Formula & Symmetry & Method & Result \\
\hline
Na3 Pu2 S6 Y1 & C2/m & DFT-r2SCAN & m_e* along b 9.2 mₑ; effective mass of electrons along the crystallographic a axis 9.7 mₑ \\
Na3 S6 Sb1 Sc2 & C2/m & r²SCAN shifted to the HSE06 gap & absorption threshold for vertical transitions at α = 1 μm⁻¹ 2.93 eV; calculated E_onset − E_g 0.37 eV; absorption threshold for vertical transitions at α = 10 μm⁻¹ 3.03 eV; direct optical absorption coefficient α at λ = 589 nm 0.00 per μm; limiting efficiency of a 0.5-micrometre-thick solar cell based on the direct absorption spectrum 4.6 % \\
Ni1 Pd1 Te2 & P-1 & DFT-r2SCAN & interband ε_2 at 0.5 eV 57; interband ε_2 at 0.75 eV 41; interband ε_2 at 1 eV 33; interband ε_2 at 1.25 eV 28; interband ε_2 at 1.5 eV 23; interband ε_2 at 2 eV 13 \\
Cu3 F2 Se2 & P2₁/c & DFT-HSE06 & maximum absolute site-projected moment within Cu spheres 0.61 μB \\
LaNi3CuZn & P2/m & DFT-r2SCAN & density of states at the Fermi energy 0.33 per eV per atom \\
N1 Np2 O1 P1 & P3m1 & r²SCAN shifted to the HSE06 gap & calculated E_onset − E_g 0.21 eV; absorption threshold for vertical transitions at α = 10 μm⁻¹ 1.81 eV; direct optical absorption coefficient α at λ = 589 nm 34 per μm; limiting efficiency of a 0.5-micrometre-thick solar cell based on the direct absorption spectrum 26.2 % \\
Ag3 Br8 Mg1 Rb3 & R-3m & r²SCAN+rVV10 & volume per atom 31 Å³/atom \\
Rb2Pu(PO4)2 & P-3 & DFT-r2SCAN & m_h (∥ ab) 17 mₑ \\